Computed values

Compound; Space group; Case; Functional; Remark; Result
orthorhombic Ga5NP4; Imm2; -; GFN1-xTB (tight binding); without LO-TO splitting; top zone-centre optical mode 400 1/cm
hexagonal intermetallic CaPd2Ga3; P6/mmm; -; BLYP; -; mean density of states in a window of roughly ±0.2 eV centred on EF 0.521 states/eV per atom
orthorhombic titanium silicide (TiSi); Cmcm; -; PBEsol; -; lowest zone-center optical phonon frequency (negative if imaginary) 189.6 1/cm
monoclinic chromium tantalum carbide (Cr2Ta2C3); C2/m; biaxially strained by +1% in the (010) plane; r2SCAN; -; volume 11.0 Å^3/atom